DFT results

near-interface W_In after H addition in a stack of amorphous Al2O3 on (001)-oriented bixbyite In2O3 (0.9 Å into the bixbyite In2O3 from interface 1) was studied in HSE (remark: one site in one model), where its net spin moment (charge state +1) equals 1 μB and its largest Hirshfeld spin of one atom, on W (charge state +1) equals 0.78 μB. Pt on Hf's site in HfZrO4 in Pc (polar orthorhombic phase, Hf and Zr in alternate (001) planes, charge -2, atom: Zr with 7 O at 2.04 to 2.33 Å and 1 Pt at 2.86 Å, 2.9 Å from the defect) was studied in r²SCAN ΔSCF (remark: such values missed their lab check, which had only other elements), where its core-level Zr 3d binding-energy shift (relative to the perfect crystal) equals -0.35 eV, its initial-state part of the Zr 3d shift (relative to the perfect crystal) equals -0.21 eV and its final-state (screening) part of the Zr 3d shift (relative to the perfect crystal) equals -0.14 eV. low-density a-InGaZnO4 (5.53 g/cm³) with interstitial O (at a site where it rests at charge 0 as a peroxide ion, with O bonded to Zn at 1.89 Å, In at 2.10 Å, and O bonded to Ga at 1.88 Å, Zn at 2.13 Å) was studied in HISS (remark: a learned potential made the glass; not checked against measurements, and a related check on crystals missed; a single hole may be bound too weakly; one site in one model; includes a lasting rearrangement of the glass), where its transition level below conduction band (0/-1) equals 0.84 eV, its transition level below conduction band (-1/-2) equals 1.67 eV, its transition level above valence band (0/-1) equals 2.46 eV and its transition level above valence band (-1/-2) equals 1.63 eV. An N atom (bonded to 2 C and Si) of gaseous (diethylamino)trimethylsilane (SiMe3(NEt2)) (isolated molecule) was studied in r²SCAN+rVV10, where its shortest bond length N-C equals 1.45 Å, its longest bond length N-C equals 1.46 Å and its bond length N-Si equals 1.73 Å. Within BEEF-vdW on rescaled rev-vdW-DF2 geometries, H diffusion toward the bulk at the Al-terminated Al3Ta(110) surface (1.4 H atoms/nm², from its most stable site on the surface to that up to 2.15 Å deep) (remark: not checked against measurements) is found to have an overall barrier (without zero-point energy) of 0.79 eV. Within GGA-PBEsol, antisite disorder in Ni2Si in Pnma (long-range order parameter 0.91, where 1 is ordered and 0 random) is found to have a typical distance from Si to the nearest Si of 3.02 Å, a typical distance from Si to the nearest Ni of 2.28 Å and a typical distance from Ni to the nearest Ni of 2.49 Å. A C atom (in C2H6AlO3; bonded to 2 H, O and Al) of the adsorbed product of the step O-AlMe2* + O3 → O-AlMe(CH2-OOOH)* (earlier: AlMe3 monomer binds at O-H and loses Me as CH4) on α-cristobalite SiO2(101) surface with 4.9 single silanol groups per nm² (coverage 0.61 per nm²) was studied in HSE06 ΔSCF on r²SCAN+rVV10 geometries (remark: its lab check passed, but had no case like this; the product may have lower forms), where its core-level C 1s binding energy (from the vacuum level of the adsorbate-free surface, calibrated to one measured line) equals 290.79 eV. Within PBEsol ΔSCF on r²SCAN+rVV10 geometries, a surface Ru atom (bonded to O and 9 Ru, and to O of the adsorbate; 1.1 Å below the adsorbate-free surface's top heavy atom; one of 2 alike) beside intact adsorbed HCHO on Ru(0001) surface with a 1/4 ML p(2×2) oxygen adlayer in hcp hollow sites (coverage 0.99 per nm²) is found to have a core-level Ru 3d5/2 binding energy (from the Fermi level, calibrated to one measured line) of 280.27 eV and a core-level Ru 3d5/2 binding-energy shift (relative to the substrate's own line) of 0.28 eV. An O atom (bonded to 2 In and 2 Zn at 1.98 to 2.21 Å) (the higher in coupling of 2 such) in In-Ga-Zn oxide (amorphous, 2:1:3 metal atomic ratio) (defect-free, quenched sample 2) was studied in LAK on r²SCAN geometries (remark: such values missed their lab check; a learned potential made the glass), where its quadrupole coupling C_Q of ¹⁷O equals -1.44 MHz. Within PBE0-D3(BJ)/SMD//B3LYP-D4, the aqueous cleavage of the Si-N bond of SiF2-NH in the ring SiF2NH(SiH2NH)2 (a cluster model of silicon nitride) by HF with H3O⁺ (3 further explicit waters, etchant at 1 mol/L, its parts already together, associative path) (remark: this method missed its lab check; the change with temperature is unreliable; rough, as its top isn't a saddle; ωB97M-V's Si-N barriers are far below those from measured etch rates) is found to have a log10 of the Eyring rate per bond in s⁻¹ (80 °C, 1 mol/L of preassociated etchant) of 6.7. Within r²SCAN+rVV10, one Hf atom on free-standing graphene with a trivacancy (where it lands) is found to have a Bader charge of Hf of 2.15 e, a Hirshfeld moment of Hf of 0.00 μB, a net spin moment of 0 μB and a shortest Hf-C distance of 2.08 Å. the gas-phase reaction CH3CH(CH3)NCCHNC(CH3)CH3 → CH3C(CH3)NCHCNH + CH3CHCH2 was studied in rev-vdW-DF2//PBE0-D3(BJ) (remark: not checked against measurements), where its reaction enthalpy at 298 K equals 85.7 kJ/mol. Within DLPNO-CCSD(T)/CBS//B3LYP-D4 plus ωB97M-V/SMD solvation, the aqueous-phase reaction between H2O and SiH2(OH)(SnH3) forming SiH2(OH)2 and SnH4 (undissociated molecules at 1 mol/L in pure water, no explicit solvent) (remark: checked against only a few measurements) is found to have a Gibbs energy of reaction at 25 °C of -92.1 kJ/mol. N(CH3)3 adsorbed on Pt(111) (1.29 nm² cell) was studied in rev-vdW-DF2, where its mean adsorption energy per adsorbate (negative if bound) (0.8 per nm²) equals -1.42 eV, its mean adsorption energy per adsorbate (negative if bound) (1.6 per nm²) equals -1.27 eV, its mean adsorption energy per adsorbate (negative if bound) (2.3 per nm²) equals -1.15 eV and its mean adsorption energy per adsorbate (negative if bound) (3.1 per nm²) equals -0.95 eV. the reaction 5 Al(CH3CH(CH2)CH3)3(g) + 2 Co(CO)3(NO)(g) → Co2Al5(s) + 15 CH3C(CH2)CH3(g) + 6 CO(g) + 15/2 H2(g) + 2 NO(g) was studied in rev-vdW-DF2 (remark: this method missed its lab check, putting depositions too far uphill), where its electronic reaction energy equals 14.88 eV, its reaction free energy with each gas at 1 bar (200 °C) equals -3.78 eV, its reaction free energy with each gas at 1 bar (300 °C) equals -7.14 eV and its reaction free energy with each gas at 1 bar (400 °C) equals -10.49 eV. Within r²SCAN on r²SCAN+rVV10 geometries, intact adsorbed NMe3 on clean Si(100)-p(2×2) surface with asymmetric dimers (coverage 0.85 per nm²) is found to have a shift of the vacuum level by the adsorbate (relative to the adsorbate-free surface) of -1.18 eV. Within r²SCAN, I at an interstitial site (I_i) in titanium nitride TiN in Fm-3m (most stable site, I takes a site of N and pushes that atom out, I next to 6 Ti and 13 N, host N displaced off the lattice sites) (remark: rough, from a coarse k-mesh) is found to have a relaxation volume of 34.6 Å³. Within r²SCAN+rVV10, bis(tert-butylimido)bis(dimethylamido)molybdenum adsorbed on a full inhibitor layer of butanethiol (bound by BuSH → C4H9S* + ½ H2; 5.9 per nm²) on clean molybdenum (110) surface (1.54 nm² cell) (remark: not checked against measurements) is found to have a molecular adsorption energy (negative if bound) of -0.67 eV. Within HSE, CaAuIn in Pnma (r2SCAN structure, axes b < a < c) is found to have a product ρλ of resistivity and mean free path (constant mean free path, along a) of 32.1 ×10⁻¹⁶ Ω m², a product ρλ of resistivity and mean free path (constant mean free path, along b) of 17.5 ×10⁻¹⁶ Ω m², a product ρλ of resistivity and mean free path (constant mean free path, along c) of 19.8 ×10⁻¹⁶ Ω m² and a product ρλ of resistivity and mean free path (constant mean free path, from the conductivity's mean over directions) of 21.6 ×10⁻¹⁶ Ω m². a free-standing (001) film of 3 cation layers cut from rutile (P42/mnm) GeO2 (bare, held to its symmetry) was studied in r²SCAN+rVV10 (remark: not checked against measurements; keeps its phase only while its symmetry is held), where its surface energy (mean of both faces) equals 2.8 J/m², its energy relative to the bulk rutile (P42/mnm) phase equals 2221.6 meV per cation, its energy above the lowest structure found for this film equals 214 meV per cation and its magnitude of the difference between its faces' vacuum levels equals 0.00 eV. Within r²SCAN, migration of the Li interstitial in cuprite (Cu2O) (path: the lowest for long-range travel, charge +1) (remark: not checked against measurements) is found to have a lowest principal value of the saddle's elastic dipole less the ground state's orientation average (positive if it expands the crystal) of 1.7 eV, a middle principal value of the saddle's elastic dipole less the ground state's orientation average (positive if it expands the crystal) of 2.6 eV and a highest principal value of the saddle's elastic dipole less the ground state's orientation average (positive if it expands the crystal) of 4.9 eV. Within HSE06-D3(BJ)//r²SCAN+rVV10, the etch step (*Ge)GeF3 + HF(g) → *GeH + GeF4(g) (HF breaking the last Ge-Ge back bond; once the site has reacted with 2 HF) on Ge(100)-(2×1), with one H on each dimer atom (1.28 nm² cell) (remark: its k-points omit Γ, so the gap may be too wide; may include the relief of strain in an etched pit) is found to have a calculated gap of the thin slab with its surface states (after the step, with any gaseous product gone) of 1.88 eV, a highest occupied level of the slab (after the step, with any gaseous product gone, relative to vacuum) of -5.14 eV and a lowest unoccupied level of the slab (after the step, with any gaseous product gone, relative to vacuum) of -3.26 eV. Within ωB97M-V/SMD//B3LYP-D4, the first transition state in the aqueous cleavage of the Si-O bond of Si(OH)2F-OSiH3 (a cluster model of SiO2) by water (3 further explicit waters, in pure water, associative path; at this point: Si-O forms) is found to have a Si-O Wiberg bond order (bond to the leaving group) of 0.69, an intrinsic atomic orbital charge on the central Si of 1.94 e, an intrinsic atomic orbital charge on the leaving O of -1.03 e and a Si-O Wiberg bond order (forming bond) of 0.23. Within r²SCAN, B at a vacancy trap site in Cu in Fm-3m (B next to 12 Cu, including the vacancy's formation, B taken from B2H6 with release of H2) (remark: not checked against measurements) is found to have a solution energy (without zero-point energy) of 1.92 eV and a solution energy (with zero-point energy) of 1.50 eV.